First-principles data

compound & symmetry & system & functional & result \\
\hline
SnGeTe2 & Cm & (010) surface, 12.9 Å film & DFT (PBE) & calculated band gap 0.66 eV \\
ordered Al$_{0.5}$In$_{0.25}$Ga$_{0.25}$Se & - & V$_{\mathrm{Al}}$ (q = 0) (next to 1 In and 3 Se) in a sheet, cell size N$_{atoms}$ = 32 & DFT (PBE) & work function 5.70 eV \\